Calculated properties

indium bismuth antimonide In2BiSb (P-4m2) | r2SCAN+rVV10 | Bader volume averaged over In sites 29.0 Å3 | Bader volume averaged over Bi sites 44.2 Å3 | Bader volume averaged over Sb sites 42.6 Å3
C16H15IN2 (P-1) | r2SCAN+rVV10 | Bader volume averaged over C sites 10.4 Å3 | Bader volume averaged over H sites 6.3 Å3 | Bader volume averaged over N sites 12.7 Å3 | Bader volume averaged over I sites 57.2 Å3